## NaSiO2(OH) (P21)
r2SCAN+rVV10 results
energy gain from the polar distortion: 43.5 meV/atom
barrier height ΔE for switching the polarization from +P to −P: 73.0 meV/atom